orthorhombic CdCaS2O8 (Amm2, #38) | SevenNet-l3i5 (machine-learned potential) | formation energy per atom -1.78 eV atom⁻¹
monoclinic Ti3Zr4TaSi8 (Pm, #6) | DFT-PBE | formation energy per atom -0.80 eV atom⁻¹
trigonal Mg3Se2Te (P3m1, #156) | DFT-PBEsol | formation energy per atom -1.07 eV atom⁻¹
rhombohedral RuBiO3 (R3c, #161) | DFT-PBE | formation energy per atom -0.93 eV atom⁻¹
orthorhombic RbCs3Cl4 (Cmmm, #65) | DFT-PBE | formation energy per atom -1.94 eV atom⁻¹
Co3PtSiGe (Pm) | DFT-PBE | formation energy per atom -0.28 eV atom⁻¹
orthorhombic BiInCu6 (Pmm2, #25) | DFT-r2SCAN | formation energy per atom 0.10 eV atom⁻¹
tetragonal Nb2TaC3 (I4/mmm, #139) | SevenNet-l3i5 (machine-learned potential) | formation energy per atom -0.56 eV atom⁻¹
monoclinic NiPt3MnFe3 (P2/m, #10) | DFT-PBEsol | formation energy per atom -0.15 eV atom⁻¹
rhombohedral MoTaN2 (R-3m, #166) | DFT-r2SCAN (remark: doubtful: it includes the strain energy of another functional's geometry) | formation energy per atom -0.55 eV atom⁻¹
trigonal Mo2Nb (P-3m1, #164) | MACE-MPA-0 (machine-learned potential) | formation energy per atom -0.08 eV atom⁻¹
FeCo3 (C2/m) | DFT-PBEsol (remark: doubtful: it includes the strain energy of another functional's geometry) | formation energy per atom 0.04 eV atom⁻¹